According to transition-state theory on r²SCAN+rVV10, the reaction MoO2(acac)2 → MoO(acac)2* + O* (MoO2(acac)2 = bis(acetylacetonato)dioxomolybdenum) at a full inhibitor layer of aniline (bound by aniline → C6H6N* + ½ H2; 2.7 per nm²) on bare W(110) surface (surface cell area 1.48 nm², p = 10 Pa) (remark: not checked against measurements; a higher saddle may lie on the way; from a constrained structure, not a true saddle; with estimated vibrations) has an activation energy for reaction out of the adsorbed state from the Arrhenius equation at 250 °C of 0.40 eV, a log10 of the first-order pre-exponential factor for reaction of the adsorbed species in s⁻¹ at 250 °C of 13.4, a log10 k_fwd (k_fwd in s⁻¹, adsorbed reactant) at 250 °C of 9.6, a log10 kr (reverse reaction, kr in s⁻¹) at 250 °C of 9.1 and a log10(forward TOF / s⁻¹) at 250 °C, without the back reaction of 4.1.
At the transition-state theory on r²SCAN+rVV10 level, the reaction C8H11O2Si* + H* → C6H6 + C2H6O2Si* at a full inhibitor layer of trimethoxy(phenyl)silane (bound by SiPh(OMe)3 + H* → SiC8H11O2* + CH4O; 2.5 per nm²) on a-HfO2 with a surface OH coverage of 6.7 per nm² (1.19 nm² of surface per supercell) (remark: this method missed its lab check on layers' densities and losses; one patch of a glass that a learned potential made; other bonds change too; the loss may only thin the layer; with estimated vibrations) shows a log10 of the net turnover frequency in s⁻¹ at 150 °C, neglecting competing reactions of -6.8, a log10 of the net turnover frequency in s⁻¹ at 250 °C, neglecting competing reactions of -3.0, a log10 of the net turnover frequency in s⁻¹ at 350 °C, neglecting competing reactions of -0.4 and a log10 of the net turnover frequency in s⁻¹ at 450 °C, neglecting competing reactions of 1.5.